{"compound": "In7GaTe8", "space_group": "C2", "system": "neutral Te vacancy (site 4 of 4), 32-atom cell", "method": "hybrid DFT (HSE06)", "computed ε(lowest unoccupied) − ε(highest occupied) [eV]": 0.000}